Calculations on IrAgCu2Al4 intermetallic (space group P3m1) (+1.6% uniaxial strain along [0001], other dimensions held) with MACE-MPA-0 (machine-learned potential) yield a total energy per atom referenced to zero strain of 2.493 meV/atom and a uniaxial tensile stress (negative in compression) of 3.156 GPa. With PET-OMat-S (machine-learned potential), we obtain for Cr3Rh4 intermetallic (space group I4/mmm) (-3% biaxial strain in the (001) plane) a total energy per atom referenced to zero strain of 28.08 meV/atom and a mean in-plane stress σ∥ (positive = tensile) of -12.31 GPa. Calculations on Ge2Sb2Se5 (space group P-3m1) (+1% uniaxial strain along [1-100]) with rev-vdW-DF2 yield a total energy per atom referenced to zero strain of 0.482 meV/atom and a uniaxial tensile stress (negative in compression) of 0.609 GPa. Calculations on bismuth selenide (Bi3Se4) (space group R-3m) (-2% biaxial strain in the (0001) plane) with GFN1-xTB (tight binding) (remark: doubtful: it relaxed to a cell whose proportions differ from the given one's by over 8%) yield a total energy per atom referenced to zero strain of 5.348 meV/atom and a mean in-plane stress σ∥ (positive = tensile) of -1.492 GPa. Calculations on lithium cadmium gallium sulfide (LiCd2GaS4) (space group I-4) (+4.5% biaxial strain in the (001) plane, other dimensions held) with CHGNet 0.3.0 (machine-learned potential) yield a total energy per atom referenced to zero strain of 23.94 meV/atom and a mean in-plane stress σ∥ (positive = tensile) of 3.252 GPa. With HSE06 hybrid DFT, we obtain for lanthanum nickel sulfide (La3Ni2S6) (space group I4/mmm) (+2.4% biaxial strain in the (001) plane, other dimensions held) a total energy per atom referenced to zero strain of 15.73 meV/atom and a mean in-plane stress σ∥ (positive = tensile) of 4.527 GPa. With r2SCAN meta-GGA, we obtain for wurtzite-stannite Cu2CdGeS4 (space group Pmn21) (-1% biaxial strain in the (010) plane) a total energy per atom referenced to zero strain of 1.802 meV/atom and a mean in-plane stress σ∥ (positive = tensile) of -1.315 GPa. Calculations on LiBGeO4 (space group I-4) (-0.5% biaxial strain in the (110) plane) with GGA-PBEsol yield a total energy per atom referenced to zero strain of 0.416 meV/atom and a mean in-plane stress σ∥ (positive = tensile) of -0.929 GPa. Calculations on TiCl2 (titanium dichloride) (space group Fmm2) (+0.5% biaxial strain in the (010) plane) with rVV10 yield a total energy per atom referenced to zero strain of 0.482 meV/atom and a mean in-plane stress σ∥ (positive = tensile) of 0.776 GPa. Calculations on a two-dimensional crystal of Ge2Bi2Se5 (-0.5% biaxial strain in its plane) with MACE-MPA-0 (machine-learned potential) yield a total energy per atom referenced to zero strain of 0.321 meV/atom and an average in-plane stress (tensile positive) of -0.630 N/m. Calculations on Bi3SbSeTe5 (space group Pm) (+0.5% biaxial strain in the (001) plane) with rev-vdW-DF2 yield a total energy per atom referenced to zero strain of 0.314 meV/atom and a mean in-plane stress σ∥ (positive = tensile) of 0.313 GPa. Calculations on Ba2Ge2AsP3 (space group C2) (-0.8% uniaxial strain along [001]) with r2SCAN meta-GGA yield a total energy per atom referenced to zero strain of 0.427 meV/atom and a uniaxial tensile stress (negative in compression) of -0.617 GPa. With GGA-PBEsol, we obtain for post-perovskite ferric oxide (+1.2% biaxial strain in the (010) plane) (remark: doubtful) a total energy per atom referenced to zero strain of 2.700 meV/atom and a mean in-plane stress σ∥ (positive = tensile) of 4.197 GPa. With PET-MAD-S 1.6 (machine-learned potential), we obtain for tantalum iridium ruthenium germanide (Ta2Ir5RuGe4) (space group I4/mmm) (+1.6% biaxial strain in the (001) plane) a total energy per atom referenced to zero strain of 7.535 meV/atom and a mean in-plane stress σ∥ (positive = tensile) of 5.021 GPa. With GGA-PBEsol, we obtain for bismuth thallium fluoride (BiTlF6) (space group Fm-3m) (-1.2% uniaxial strain along [001]) a total energy per atom referenced to zero strain of 2.055 meV/atom and a uniaxial tensile stress (negative in compression) of -2.288 GPa. With SevenNet-l3i5 (machine-learned potential), we obtain for Zn4InPbSi2As8 (space group Amm2) (+2% uniaxial strain along [010], other dimensions held) a total energy per atom referenced to zero strain of 2.498 meV/atom and a uniaxial tensile stress (negative in compression) of 1.614 GPa.